DFT results

* 4H-carborundum [P6$_3$mc], complex of Sc replacing Si and an interstitial O atom, 4H polytype, charge -3, Cs symmetry: PBEsol at r2SCAN's lattice mean distance from O to 3 Si neighbours (for the defect's O) 1.783 Å